Computed values

K on Mg's site in MgO (Fm-3m) (charge -1, no free-carrier scattering, 1e20 defects/cm³) was studied in PBEsol (partly with r²SCAN force constants) + T-matrix and Boltzmann transport (remark: the same calculation in r2SCAN missed its lab check on dopants that give free carriers; the defect's scattering is probably a little low), where its ⟨τph-def⁻¹⟩ at 2 THz equals 0.31 ns⁻¹, its ⟨τph-def⁻¹⟩ at 3 THz equals 1.6 ns⁻¹, its ⟨τph-def⁻¹⟩ at 4 THz equals 5.7 ns⁻¹, its ⟨τph-def⁻¹⟩ at 6 THz equals 82 ns⁻¹, its ⟨τph-def⁻¹⟩ at 8 THz equals 120 ns⁻¹ and its ⟨τph-def⁻¹⟩ at 12 THz equals 180 ns⁻¹.
Within PBEsol (partly with r²SCAN force constants) + T-matrix and Boltzmann transport, substitutional Sb (Sb_{C}) in cubic diamond (carbon) (charge state q = 0, spin S = 1/2, defect density 1×10²⁰ cm⁻³) (remark: the same calculation in r2SCAN missed its lab check; leaves out scattering by the defect's spin or reorientation; rough, as its electronic state depends on the k-points; the force constants are rough; sensitive to a small gap between the defect's levels) is found to have a ⟨τph-def⁻¹⟩ at 4 THz of 11 ns⁻¹, a ⟨τph-def⁻¹⟩ at 6 THz of 720 ns⁻¹, a ⟨τph-def⁻¹⟩ at 8 THz of 240 ns⁻¹, a ⟨τph-def⁻¹⟩ at 12 THz of 75 ns⁻¹, a ⟨τph-def⁻¹⟩ at 16 THz of 100 ns⁻¹ and a ⟨τph-def⁻¹⟩ at 24 THz of 120 ns⁻¹.
Within HSE06 (partly with r²SCAN force constants) + T-matrix and Boltzmann transport, a substitutional Cr impurity at the Ge site (Cr_{Ge}) in zinc-blende Ge0.5Si0.5 (1×10²⁰ neutral defects per cm³, each with 2 unpaired electrons, host modeled as ordered) (remark: the same calculation in r2SCAN missed its lab check; leaves out scattering by the defect's spin or reorientation; from a small supercell, whose images affect the defect strongly; the real, disordered material conducts heat much less well) is found to have a ⟨τph-def⁻¹⟩ at 0.5 THz of 0.033 ns⁻¹, a ⟨τph-def⁻¹⟩ at 1 THz of 0.58 ns⁻¹, a ⟨τph-def⁻¹⟩ at 1.5 THz of 3.6 ns⁻¹, a ⟨τph-def⁻¹⟩ at 2 THz of 20 ns⁻¹, a ⟨τph-def⁻¹⟩ at 3 THz of 96 ns⁻¹ and a ⟨τph-def⁻¹⟩ at 4 THz of 62 ns⁻¹.
Within PBEsol (partly with r²SCAN force constants) + T-matrix and Boltzmann transport, boron on the zinc site in IGZO (R3m, rhombohedral) (ordered host, 1×10²⁰ defects per cm³ in charge state +1, excluding free-carrier scattering) (remark: the same calculation in r2SCAN missed its lab check on dopants that give free carriers; the defect's scattering is probably a little low; the real, disordered material conducts heat much less well) is found to have a ⟨τph-def⁻¹⟩ at 0.5 THz of 0.030 ns⁻¹, a ⟨τph-def⁻¹⟩ at 1 THz of 0.57 ns⁻¹, a ⟨τph-def⁻¹⟩ at 1.5 THz of 4.3 ns⁻¹, a ⟨τph-def⁻¹⟩ at 2 THz of 45 ns⁻¹, a ⟨τph-def⁻¹⟩ at 3 THz of 67 ns⁻¹ and a ⟨τph-def⁻¹⟩ at 4 THz of 100 ns⁻¹.
Within r²SCAN + T-matrix and Boltzmann transport, Mg on Si's site in diamond cubic Si (Fd-3m) (charge -2, no free-carrier scattering, 1e20 defects/cm³) (remark: this method missed its lab check on dopants that give free carriers) is found to have a ⟨τph-def⁻¹⟩ at 1 THz of 0.18 ns⁻¹, a ⟨τph-def⁻¹⟩ at 1.5 THz of 0.96 ns⁻¹, a ⟨τph-def⁻¹⟩ at 2 THz of 3.6 ns⁻¹, a ⟨τph-def⁻¹⟩ at 3 THz of 160 ns⁻¹, a ⟨τph-def⁻¹⟩ at 4 THz of 200 ns⁻¹ and a ⟨τph-def⁻¹⟩ at 6 THz of 110 ns⁻¹.
A substitutional P impurity at the N site (P_{N}) in aluminum nitride (AlN) (charge state +1, 1 unpaired electron, free-carrier scattering neglected, defect concentration 1 × 10²⁰ cm⁻³) was studied in PBEsol (partly with r²SCAN force constants) + T-matrix and Boltzmann transport (remark: the same calculation in r2SCAN missed its lab check on dopants that give free carriers; the defect's scattering is probably a little low; leaves out scattering by the defect's spin or reorientation; sensitive to a small gap between the defect's levels), where its ⟨τph-def⁻¹⟩ at 2 THz equals 9.6 ns⁻¹, its ⟨τph-def⁻¹⟩ at 3 THz equals 110 ns⁻¹, its ⟨τph-def⁻¹⟩ at 4 THz equals 260 ns⁻¹, its ⟨τph-def⁻¹⟩ at 6 THz equals 180 ns⁻¹, its ⟨τph-def⁻¹⟩ at 8 THz equals 160 ns⁻¹ and its ⟨τph-def⁻¹⟩ at 12 THz equals 130 ns⁻¹.
A substitutional Be impurity at the B site (Be_{B}) in cubic boron arsenide ([defect] = 1×10²⁰ cm⁻³, q = -1, ignoring scattering from mobile carriers) was studied in r²SCAN + T-matrix and Boltzmann transport (remark: this method missed its lab check on dopants that give free carriers), where its ⟨τph-def⁻¹⟩ at 1.5 THz equals 0.057 ns⁻¹, its ⟨τph-def⁻¹⟩ at 2 THz equals 0.19 ns⁻¹, its ⟨τph-def⁻¹⟩ at 3 THz equals 1.2 ns⁻¹, its ⟨τph-def⁻¹⟩ at 4 THz equals 8.7 ns⁻¹, its ⟨τph-def⁻¹⟩ at 6 THz equals 29 ns⁻¹ and its ⟨τph-def⁻¹⟩ at 8 THz equals 21 ns⁻¹.
Within r²SCAN + T-matrix and Boltzmann transport, the O vacancy in beta-gallium oxide (No. 12) (4-fold coordinated O site, defect charge +2, 1e20 defects per cm³, scattering by free carriers not included) (remark: this method missed its lab check on dopants that give free carriers; the defect's scattering is probably a little low; a lower structure may have been missed; this charge state may not be the stable one) is found to have a ⟨τph-def⁻¹⟩ at 1.5 THz of 3.4 ns⁻¹, a ⟨τph-def⁻¹⟩ at 2 THz of 13 ns⁻¹, a ⟨τph-def⁻¹⟩ at 3 THz of 79 ns⁻¹, a ⟨τph-def⁻¹⟩ at 4 THz of 85 ns⁻¹ and a ⟨τph-def⁻¹⟩ at 6 THz of 91 ns⁻¹.
Within PBEsol (partly with r²SCAN force constants) + T-matrix and Boltzmann transport, a substitutional Hf impurity at the Zn site (Hf_{Zn}) in zinc oxide (ZnO) ([defect] = 1×10²⁰ cm⁻³, q = +2, ignoring scattering from mobile carriers) (remark: the same calculation in r2SCAN missed its lab check on dopants that give free carriers; the defect's scattering is probably a little low; the change in the bonds probably reaches beyond the atoms calculated; the longest shear waves are probably too slow) is found to have a ⟨τph-def⁻¹⟩ at 0.5 THz of 0.61 ns⁻¹ and a ⟨τph-def⁻¹⟩ at 1 THz of 14 ns⁻¹.
Within HSE06 (partly with r²SCAN force constants) + T-matrix and Boltzmann transport, a substitutional Au impurity at the Si site (Au_{Si}) in beta-silicon nitride (No. 176) (charge state -3, off-center Au, free-carrier scattering neglected, defect concentration 1×10²⁰ cm⁻³) (remark: the same calculation in r2SCAN missed its lab check on dopants that give free carriers; the defect's scattering is probably a little low; this method makes the pure crystal's conductivity far too high) is found to have a ⟨τph-def⁻¹⟩ at 2 THz of 190 ns⁻¹, a ⟨τph-def⁻¹⟩ at 3 THz of 250 ns⁻¹, a ⟨τph-def⁻¹⟩ at 4 THz of 76 ns⁻¹, a ⟨τph-def⁻¹⟩ at 6 THz of 210 ns⁻¹, a ⟨τph-def⁻¹⟩ at 8 THz of 240 ns⁻¹ and a ⟨τph-def⁻¹⟩ at 12 THz of 210 ns⁻¹.
Ga on Al's site in zinc-blende AlAs (F-43m) (neutral, 1e20 defects/cm³) was studied in HSE06 (partly with r²SCAN force constants) + T-matrix and Boltzmann transport (remark: the same calculation in r2SCAN missed its lab check), where its ⟨τph-def⁻¹⟩ at 0.5 THz equals 0.0054 ns⁻¹, its ⟨τph-def⁻¹⟩ at 1 THz equals 0.11 ns⁻¹, its ⟨τph-def⁻¹⟩ at 1.5 THz equals 0.85 ns⁻¹, its ⟨τph-def⁻¹⟩ at 2 THz equals 6.5 ns⁻¹, its ⟨τph-def⁻¹⟩ at 3 THz equals 31 ns⁻¹ and its ⟨τph-def⁻¹⟩ at 4 THz equals 16 ns⁻¹.
Within PBEsol (partly with r²SCAN force constants) + T-matrix and Boltzmann transport, substitutional Cr (Cr_{Ge}) in germanium (Ge) (q = -1, S = 3/2, without phonon–carrier scattering, n_def = 1×10²⁰ cm⁻³) (remark: the same calculation in r2SCAN missed its lab check on dopants that give free carriers; leaves out scattering by the defect's spin or reorientation; from a small supercell, whose images affect the defect strongly; the host's gap nearly or wholly closes in this functional) is found to have a ⟨τph-def⁻¹⟩ at 0.5 THz of 1.5 ns⁻¹, a ⟨τph-def⁻¹⟩ at 1 THz of 330 ns⁻¹, a ⟨τph-def⁻¹⟩ at 1.5 THz of 53 ns⁻¹, a ⟨τph-def⁻¹⟩ at 2 THz of 88 ns⁻¹, a ⟨τph-def⁻¹⟩ at 3 THz of 69 ns⁻¹ and a ⟨τph-def⁻¹⟩ at 4 THz of 6.2 ns⁻¹.
A substitutional Sn impurity at the In site (Sn_{In}) in indium nitride (InN) ([defect] = 1×10²⁰ cm⁻³, q = +1, ignoring scattering from mobile carriers) was studied in PBEsol (partly with r²SCAN force constants) + T-matrix and Boltzmann transport (remark: the same calculation in r2SCAN missed its lab check on dopants that give free carriers; the defect's scattering is probably a little low; the host's gap nearly or wholly closes in this functional), where its ⟨τph-def⁻¹⟩ at 0.5 THz equals 0.0033 ns⁻¹, its ⟨τph-def⁻¹⟩ at 1 THz equals 0.052 ns⁻¹, its ⟨τph-def⁻¹⟩ at 1.5 THz equals 0.25 ns⁻¹, its ⟨τph-def⁻¹⟩ at 2 THz equals 0.88 ns⁻¹, its ⟨τph-def⁻¹⟩ at 3 THz equals 6.1 ns⁻¹ and its ⟨τph-def⁻¹⟩ at 4 THz equals 8.0 ns⁻¹.
Within r²SCAN + T-matrix and Boltzmann transport, a substitutional Sn impurity at the C site (Sn_{C}) in 4H-silicon carbide (4H, hex. C site, net charge +2, 1E+20 defects/cc, excl. free-carrier scattering) (remark: this method missed its lab check on dopants that give free carriers; the defect's scattering is probably a little low; rough, as its electronic state depends on the k-points) is found to have a ⟨τph-def⁻¹⟩ at 2 THz of 6.0 ns⁻¹, a ⟨τph-def⁻¹⟩ at 3 THz of 410 ns⁻¹, a ⟨τph-def⁻¹⟩ at 4 THz of 390 ns⁻¹, a ⟨τph-def⁻¹⟩ at 6 THz of 220 ns⁻¹, a ⟨τph-def⁻¹⟩ at 8 THz of 200 ns⁻¹ and a ⟨τph-def⁻¹⟩ at 12 THz of 140 ns⁻¹.
Within PBEsol (partly with r²SCAN force constants) + T-matrix and Boltzmann transport, a substitutional Ir impurity at the Al site (Ir_{Al}) in sapphire (alumina) (charge q = 0, n_def = 1×10²⁰ cm⁻³) (remark: the same calculation in r2SCAN missed its lab check) is found to have a ⟨τph-def⁻¹⟩ at 2 THz of 4.7 ns⁻¹, a ⟨τph-def⁻¹⟩ at 3 THz of 42 ns⁻¹, a ⟨τph-def⁻¹⟩ at 4 THz of 270 ns⁻¹, a ⟨τph-def⁻¹⟩ at 6 THz of 180 ns⁻¹, a ⟨τph-def⁻¹⟩ at 8 THz of 110 ns⁻¹ and a ⟨τph-def⁻¹⟩ at 12 THz of 100 ns⁻¹.
Within r²SCAN + T-matrix and Boltzmann transport, a substitutional O impurity at the P site (O_{P}) in zinc-blende boron phosphide (charge state q = 0, spin S = 1/2, defect density 1×10²⁰ cm⁻³) (remark: this method missed its lab check; leaves out scattering by the defect's spin or reorientation) is found to have a ⟨τph-def⁻¹⟩ at 1.5 THz of 0.073 ns⁻¹, a ⟨τph-def⁻¹⟩ at 2 THz of 0.23 ns⁻¹, a ⟨τph-def⁻¹⟩ at 3 THz of 1.2 ns⁻¹, a ⟨τph-def⁻¹⟩ at 4 THz of 4.4 ns⁻¹, a ⟨τph-def⁻¹⟩ at 6 THz of 34 ns⁻¹ and a ⟨τph-def⁻¹⟩ at 8 THz of 57 ns⁻¹.